With PBEsol, we obtain for the band of the twist of SiH2 bonded to C and Ge (mixed with the rock of CH3 bonded to Si; one mode per cell) at the reacting site after the step SiH3CH3(g) → SiH2CH3* + H* (at the two atoms of one dimer (bare Si and bare Ge)) on clean Si(001)-2×1 (2.4 nm² cell) (remark: not checked against measurements; the product may have lower forms) an infrared intensity per cell for polarization perpendicular to the surface of 0.1 km/mol.

Calculations on the band of the Si-O stretch of O bonded to Si and Zn (one mode per cell) at the reacting site after the step O-SiMe3* + ZnEt2 → O-ZnEt* + SiMe3Et (earlier: SiMe3(NMe2) binds at O-H and loses NMe2 as HNMe2) on alpha-cristobalite SiO2 (101) surface carrying 4.9 × 10¹⁴ single silanols/cm² (1.6 nm² supercell) with PBEsol (remark: not checked against measurements; the product may have lower forms) yield an infrared intensity per cell for polarization perpendicular to the surface of 170 km/mol.

With r2SCAN+rVV10, we obtain for the band of the rock of CH3 bonded to Al and Ir (the higher in wavenumber of 2 such; one mode per cell) at the reacting site before the step Cl* + AlMe2* → AlMe2Cl (earlier: AlMe2Cl monomer dissociates at its bond to Cl) on pristine Ir(111) slab (1.0 nm² supercell) (remark: not checked against measurements) an infrared intensity per cell for polarization perpendicular to the surface of 0.1 km/mol.

Calculations on the band of the symmetric N-H stretch of NH2 bonded to Si (2 modes per cell) at the reacting site after the step N-H* + HfCl4 → N-HfCl3* + HCl on β-Si3N4(10-10) with 4.5 NH2/nm² and 4.5 NH/nm² (1.3 nm² supercell) with rev-vdW-DF2 (remark: not checked against measurements; the product may have lower forms) yield an infrared intensity per cell for polarization perpendicular to the surface of 2.4 km/mol.